1. Hf2GaAl5 (Pbam): r2SCAN width of the hyperbolic region 0.00 eV, absorptive part ε_2 of the interband dielectric function averaged from 800 to 2500 nm 30
2. LaPd6Ga4 (P-6m2): r2SCAN width of the hyperbolic region 0.00 eV, absorptive part ε_2 of the interband dielectric function averaged from 800 to 2500 nm 40